We ran r2SCAN+rVV10 on the band of the Si-O stretch of O bonded to Hf and Si (mixed with the Hf-O stretch of O bonded to Hf and Si; motion of the slab's own bonds; one mode per cell) at the reacting site before the step O-Hf(C5H5)(NMe2)2* → O-HfH(C5H5)(NMe2)* + MeN=CH2 (earlier: HfCp(NMe2)3 binds at O-H and loses NMe2 as HNMe2) on OH-terminated α-cristobalite SiO<sub>2</sub>(101) with 4.9 single Si-OH groups per nm² (1.6 nm² per periodic cell) (remark: not checked against measurements) and found that its per-cell infrared absorption intensity for light polarized normal to the surface is 340 km/mol.
We ran GGA-PBEsol on the band of the antisymmetric Si-Cl stretch of Cl bonded to Si (2 modes per cell) at the reacting site after the step Si-H* + SiCl4 → Si-SiCl3* + HCl on H-terminated Si(100)-(2×1) (one H per dimer atom) (1.2 nm² per periodic cell) (remark: not checked against measurements; the product may have lower forms; rough, from few k-points) and found that its absolute IR intensity A per cell (E ∥ surface, both directions summed) is 360 km/mol.